First-principles data

At the r2SCAN+rVV10 level, Sc3PS3 (Pmmm) shows a formation energy of -2.03 eV/atom.
At the r2SCAN+U level, triclinic MnFeRe₂O₈ (P1̄) shows a magnetic moment of 0.00 μB/atom.